According to HSE06, a neutral interstitial H atom in AlGa$_5$Sb$_6$ (Pmm2) (supercell of 24 atoms) has a computed gap between filled and empty levels of 0.000 eV.
At the TM level, AuPtTi (P4/nmm) (remark: doubtful: it includes the strain energy of another functional's geometry) shows a formation energy of -0.69 eV/atom.
According to r2SCAN, CrF$_5$Sr (C2/c) has a largest spin moment on one atom of 2.519 μB.
According to rVV10, a neutral Bi monovacancy in BiGaSnTe (R3m) (relative to the pure elements, supercell of 28 atoms) has a formation energy of 0.55 eV.
At the r2SCAN+rVV10 level, a neutral Fe monovacancy in FeNi$_2$Pt (P4/mmm) (relative to the pure elements, supercell of 32 atoms) (remark: doubtful: it includes the strain energy of another functional's geometry) shows a formation energy of 1.86 eV.
According to HSE06, the (010) surface of Ga3Al2N2P3 (Cm) (5.3 Å film) has an ionization energy of 5.84 eV.
At the HSE06 level, a Fr$_2$I$_5$Na$_3$(010) slab (C2/m) (9.9 Å thick film) shows an electron affinity of 1.88 eV.
At the SG4 level, an Al$_5$Ni$_4$Rh(110) slab (P4/mmm) (8.2 Å thick film) shows a work function of 4.75 eV.
At the r2SCAN level, substitutional Sn on the Hf site (site 1 of 2) in HfN$_3$TiZr (P-6m2) (substitution level 1/8) shows a density of states within about 0.4 eV of the Fermi level of 0.303 states/eV per atom.
According to r2SCAN, the (101) surface of ZrTa2Al4 (I4/mmm) (12.6 Å film) has a surface energy of 2.05 J/m2.
At the BEEF-vdW level, a (100) film of BeTl2SiTe4 (about 8 Å thick (on the ordered crystal's own axes), with S for the outermost Te) shows an electron affinity of 5.14 eV.
At the r2SCAN level, substitutional Ga on the Cd site (site 1 of 3) in Cd$_3$HgS$_6$Zn$_2$ (P3m1) (substitution level 1/12) shows a substitution energy of 0.96 eV.
According to r2SCAN, the (010) surface of Zn2HfO4 (Pbam) (9.6 Å film) has a mean distance to the nearest neighbour of 1.939 Å, a distance between the film's outermost nuclei of 7.516 Å and a shortest distance between two atoms of 1.870 Å.
At the r2SCAN level, the (11-20) surface of BaMgAuZn (R3m) (7.0 Å film) (remark: doubtful) shows a density of states within about 0.2 eV of the Fermi level of 0.602 states/eV per atom.
According to r2SCAN, Ba$_2$Ga$_4$In$_3$Sn (C222) has a lattice constant a of 6.893 Å, a lattice constant b of 6.904 Å and a lattice constant c of 11.16 Å.
According to r2SCAN+SOC, a neutral La interstitial in NaLa2TlTe4 (P2/m) (32-atom cell, from the pure elements) (remark: doubtful: it includes the strain energy of another functional's geometry) has a formation energy of 0.33 eV.
At the PBEsol level, NbV2C (Cmcm) (remark: without LO-TO splitting) shows a highest zone-center phonon frequency of 574 cm-1.
According to HSE06, an InTi$_5$(100) slab (Cmmm) (8.2 Å thick film) has a computed band gap of 0.00 eV.
According to r2SCAN, the (11-20) surface of BaIrAlO6 (P312) (5.1 Å film) has a computed band gap of 1.15 eV.
According to r2SCAN, a neutral Pd monovacancy (next to 2 Al, 2 Hf and 8 Pd) in Al$_2$HfPd$_8$ (Immm) (supercell of 33 atoms) has a mean outward shift of the defect site's first shell of neighbours of -0.041 Å and a largest shift of a host atom of 0.070 Å.
According to r2SCAN, a Pb$_6$Se$_5$(010) slab (C2/m) (19.0 Å thick film) has a density of states within about 0.2 eV of the Fermi level of 0.247 states/eV per atom.
At the WC level, Br substituting for F (1-fold site) in CsSbF4 (C2) (1 in 16) (remark: doubtful: it includes the strain energy of another functional's geometry) shows a substitution energy of 2.20 eV.
At the HSE06 level, a neutral Mn monovacancy in H$_2$MnO$_5$Se (C2/c) (supercell of 36 atoms) (remark: not the ground state; doubtful) shows a computed widest gap near the Fermi level of 1.481 eV.
According to HISS, an Ir$_3$Sn$_4$(10-11) slab (R-3m) (7.1 Å thick film) (remark: doubtful: it includes the strain energy of another functional's geometry) has a surface energy of 1.18 J/m2.